Task: estimate the r²SCAN+rVV10 result for Ni(111) on InTaO4(010) (wolframite structure).
Answer: spacing 1.82 Å

Task: estimate the r²SCAN+rVV10 result for the Cu (111)/polar orthorhombic hafnia-type ZrO₂ (110) interface.
Answer: spacing 2.09 Å

Task: estimate the r²SCAN+rVV10 result for the Ni (111)/TiO2-terminated SrTiO₃ (001) interface.
Answer: spacing 2.07 Å

Q: What does r²SCAN+rVV10 give for the Sb (0001)/MgF₂ (100) interface?
A: The spacing is 3.12 Å.